Calculated properties

Q: What does DFT-r2SCAN give for monoclinic sodium hydrazinidoborane [P2_1/c, monoclinic]?
A: The hydrostatic pressure coefficient of the energy gap is 137 meV/GPa, the calculated bandgap volume deformation potential αV is -2.25 eV, the calculated direct-gap volume deformation potential aV is -2.42 eV and the K is 16.4 GPa.

Q: What does DFT-r2SCAN give for Ti5MoIr6 [Immm]?
A: The imaginary dielectric function ε2 (interband only) at 3 eV is 26 and the imaginary dielectric function ε2 (interband only) at 5 eV is 15.

Q: What does r2SCAN+rVV10 give for La2MgNiBi [P4/mmm]?
A: The magnitude of e²qQ/h at the Mg site is 26.1 MHz, the highest NQR transition frequency for Mg is 7.82 MHz, the Vzz at the Ni nucleus is -16.4 ×10²¹ V/m², the EFG asymmetry parameter η at the Ni site is 0.00, the magnitude of e²qQ/h at the Ni site is 64.4 MHz and the highest NQR transition frequency for Ni is 32.2 MHz.

Task: estimate the r2SCAN+U+rVV10 result for tetragonal CoAg2I4 [I-42m, tetragonal].
Answer: Curie–Weiss θ -12 K